First-principles data

Crystal	Space group	Functional	Remark	Result
hcp Ca	P63/mmc	TPSS	doubtful: it includes the strain energy of another functional's geometry	energy relative to the fcc structure 1.73 meV/atom
Ba4CuAu	P2/m	HSE06 hybrid DFT	-	volume 42.2 Å³ per atom
orthorhombic ScInS3	Cmc2_1, no. 36	SCAN+rVV10	-	volume 23.3 Å³ per atom
tetragonal HfRuCoP2	I-4m2, no. 119	PET-OMat-S (machine-learned potential)	-	formation energy -0.79 eV per atom